Computed values

Q: What does harmonic transition-state theory on optB88-vdW//rev-vdW-DF2 give for the splitting of surface-bound CH3CH2CH3 into surface-bound CH3CH2CH2 and one hydrogen adatom on the molybdenum/silicon-terminated (110) face of tetragonal MoSi2 (remark: the same calculation in rev-vdW-DF2 missed its lab check on barriers)?
A: The log10 of the forward rate constant in s⁻¹ (200 °C) is 1.8, the log10 of the forward rate constant in s⁻¹ (300 °C) is 3.6, the log10 of the forward rate constant in s⁻¹ (400 °C) is 4.9, the log10 of the backward rate constant in s⁻¹ (300 °C, per site at unit coverages) is 6.8 and the log10 of the reaction probability per collision from the gas (300 °C) is -7.1.

Task: estimate the HSE06 (partly with r²SCAN force constants) + T-matrix result for substitutional La in cubic diamond (C) (in the q = -1 charge state) (remark: not checked against measurements; from a small supercell, whose images affect the defect strongly).
Answer: resonant phonon-scattering frequency 4.3 THz